First-principles data

Within r2SCAN meta-GGA, rhombohedral Al₂In₂N₃As (R3m, rhombohedral) is found to have a density of 5.277 g/cm³, a mean distance to the nearest neighbour of 2.040 Å, a lattice constant a of 3.181 Å, a lattice constant c of 43.14 Å and a mean distance from the N site to its 4 nearest neighbours of 2.002 Å.

Within r2SCAN meta-GGA, tetragonal Mg₅STe₄ (I-4m2, tetragonal) is found to have a density of 3.534 g/cm³, a mean distance to the nearest neighbour of 2.705 Å, a lattice constant a of 4.480 Å, a lattice constant c of 31.09 Å and a mean distance from the Mg site to its 4 nearest neighbours of 2.731 Å.